We ran r2SCAN+rVV10 on PaCl5 (1 1 -1) (C2/c) and found that its surface energy is 0.14 J/m².
When the (101) surface of Zr8N5 (P-4m2) is calculated with DFT (r2SCAN), the surface energy is 2.21 J/m².
We ran DFT (r2SCAN) on Nb4V2Si5 (0 1 0) (Ibam) and found that its surface energy is 2.15 J/m².
When Ti5Si3N (10-10) (P6_3/mcm) is calculated with DFT (r2SCAN), the surface energy is 2.27 J/m².
When Ti8C2N3 (2 0 -1) (C2/m) is calculated with DFT (r2SCAN), the surface energy is 1.97 J/m².
We ran DFT (r2SCAN) on Ca2Pd2Bi (2 2 1) (P4/mbm) and found that its surface energy is 0.75 J/m².
We ran r2SCAN+rVV10 on RhSbSe (2 1 0) (P2_13) and found that its surface energy is 1.49 J/m².
When Zr5Si3 (1 1 0) (I4/mcm) is calculated with DFT (r2SCAN), the surface energy is 1.84 J/m².
We ran r2SCAN+rVV10 on Dy3TlS (0 0 1) (Pnma) and found that its surface energy is 1.30 J/m².
When CaPd2Si (1 1 0) (Pnma) is calculated with DFT (r2SCAN), the surface energy is 1.21 J/m².
We ran DFT (r2SCAN) on NaLiMgCl4 (1 1 0) (Imma) and found that its surface energy is 0.21 J/m².
We ran DFT (r2SCAN) on CaBr4 (1 0 1) (P-1) and found that its surface energy is 0.15 J/m².
We ran r2SCAN+rVV10 on ZnSnSbAs (1 1 0) (Cc) (remark: may be polar) and found that its surface energy is 0.73 J/m².
We ran r2SCAN+rVV10 on SbSe2 (0001) (P-3m1) and found that its surface energy is 0.17 J/m².
When Chevrel phase LiMo6Se8 (10-11) (R-3) is calculated with DFT (r2SCAN), the surface energy is 0.28 J/m².
We ran r2SCAN+rVV10 on ZnIn2GeAs4 (2 1 1) (I-42m) and found that its surface energy is 0.80 J/m².